Q: What does WC give for tetragonal GePdNi₂Si₂ (P4mm, no. 99)?
A: The density of states within about 0.2 eV of the Fermi energy is 0.466 states/eV per atom.

Q: What does DFT-r2SCAN give for monoclinic Ga₃AlN₂P₂ (Cm, no. 8) ([010] axis strained uniaxially by +0.75%)?
A: The a is 12.83 angstrom, the lattice parameter b is 3.530 angstrom, the unit-cell parameter c is 6.063 angstrom, the calculated density is 4.429 g/cm³, the mean nearest-neighbour distance is 2.061 angstrom and the minimum first-shell distance around Ga is 1.970 angstrom.

Q: What does DFT-PBEsol give for monoclinic Ba₂TcH₇ (Cm, no. 8) (under +2.25% shear between [001] and [010])?
A: The mean nearest-neighbour distance is 1.884 angstrom, the minimum first-shell distance around H is 1.665 angstrom and the maximum first-shell H–neighbour separation r_max is 1.970 angstrom.

Task: estimate the PET-OMat-S (machine-learned potential) result for tetragonal RbLiSe (P4/nmm, no. 129).
Answer: enthalpy of formation -1.19 eV atom⁻¹

Q: What does GW (G0W0 from r2SCAN) give for rhombohedral BaS (barium monosulfide) (R3m, no. 160) (using the SrS cell parameters)?
A: The calculated electronic band gap is 3.36 eV.
Experiment gives unstrained BaS (rock salt, Fm-3m) a band gap of 3.8 eV.

Task: estimate the DFT-PBEsol result for Cs2Li4Br5Cl (I-42m).
Answer: CBM effective mass 0.36 m₀

Task: estimate the SOGGA result for tetragonal ZnHg₂Te₃ (I-4m2, no. 119).
Answer: enthalpy of formation -0.19 eV atom⁻¹

Q: What does DFT-r2SCAN give for tetragonal Hf₃NbCN₃ (P4/mmm, no. 123)?
A: The e-ph resistivity at room temperature (I ∥ ab) is 20.58 micro-ohm cm, the c-axis electron-phonon resistivity at room temperature is 46.51 micro-ohm cm, the λ is 1.072 and the electron mean free path at room temperature is 3.324 nm.